Simulation summary

compound & space group & functional & average DOS within approximately ±0.2 eV of the Fermi level [states/eV per atom] & isotropic shear modulus μ (Hill approximation) [GPa] & aggregate Young's modulus Y (VRH) [GPa] & Drude plasma energy ħω_p averaged over directions [eV] & direction-averaged ρλ [10⁻¹⁶ Ω m²] & Poisson's ratio (Hill) \\
\hline
LaNi$_{4}$Ge & Cmmm, no. 65 & GGA-PBEsol & 0.657 & 56.57 & 150.6 & 4.067 & 10.70 & 0.332 \\